{"formula": "triclinic Sn9Sb6OSe2", "sg": "P1", "xc": "r²SCAN", "bulk modulus [GPa]": 33}
{"formula": "triclinic Co13Ir2", "sg": "P-1", "xc": "r²SCAN", "bulk modulus [GPa]": 215}
{"formula": "cubic TiWMn2", "sg": "Fm-3m", "xc": "r²SCAN", "energy of formation [eV per atom]": -0.1}
{"formula": "orthorhombic TlVO3", "sg": "Pma2", "xc": "r²SCAN", "energy of formation [eV per atom]": -2.1}